Formula; Space group; Theory; Calculated band gap [eV]; observed
monoclinic CaIr2O5; P2_1/m, No. 11; r²SCAN; 0.00; -
rhombohedral ZnSiN2; R-3m, No. 166; HSE; 3.75; -
Si2B11P; Cm; HSE; 2.67; -
orthorhombic Ba2Sb2Te5; P2_12_12_1, No. 19; HSEsol; 0.99; -
Ba6Hf3TaMoTcO18; P63mc; HSE; 2.11; -
η-AlF3; -; HSE; 10.37; AlF3 (R-3c): band gap = 11.0 eV (approximate value)
Mg9FeO10(OH)2; P3m1; r2SCAN+rVV10; 1.04; -
tetragonal Na2BaSiO4; I-42m, No. 121; r²SCAN; 4.72; -
cubic Ti6MnGe; Pm-3, No. 200; r²SCAN; 0.00; -
monoclinic LaTh3Co2C4H2; C2, No. 5; r²SCAN; 0.00; -
monoclinic BaPbCr2O5; P2_1, No. 4; r2SCAN+U; 1.69; -
CuAs2O4; P42/mbc; r2SCAN+U+rVV10; 2.17; -
rhombohedral Ba3IrO6; R-3, No. 148; HSE; 1.94; -
hexagonal Sc3SiB4; P-6m2, No. 187; r²SCAN; 0.00; -
cubic Ru2CuSi; Fm-3m, No. 225; r²SCAN; 0.00; -
monoclinic GeV2O5; C2/c, No. 15; HSE; 2.62; -
hexagonal Re5Os4B; P-6m2, No. 187; r²SCAN; 0.00; -
trigonal Sb14B19N19Te14S7; P3, No. 143; HSE; 1.26; -
tetragonal ScMn2Si2; I4/mmm, No. 139; HSE; 0.00; -
monoclinic W2O5I2; C2/m, No. 12; r2SCANh; 1.08; -
hexagonal MnCuP; P-62m, No. 189; HSE; 0.00; -
tetragonal Li4RhH4; I4/m, No. 87; r²SCAN; 0.00; -
rhombohedral La3AcAl4O12; R-3c, No. 167; HSE; 5.33; -
trigonal Al3B7O12N2; P3m1, No. 156; DD-RSH-CAM; 11.12; -